First-principles data

| crystal | system | theory | remark | smallest-magnitude principal value of the ¹⁰⁷Ag hyperfine tensor [MHz] | intermediate-magnitude principal value of the ¹⁰⁷Ag hyperfine tensor [MHz] | ¹⁰⁷Ag A-tensor principal component (largest in magnitude) [MHz] | A_iso core-polarization term for ¹⁰⁷Ag [MHz] |
|---|---|---|---|---|---|---|---|
| monoclinic zirconium(IV) oxide | Ag substituting for Zr (AgZr), charge +2, spin 1/2, about C1 symmetry, nucleus: Ag with 6 O at 1.96 to 2.10 Å, part of the defect, 2.87 Å from the atom with the most spin | HSE06 | transition-metal guests' couplings missed their lab check; a lower, rearranged state exists | 2.75 | 3.14 | 3.42 | 0.02 |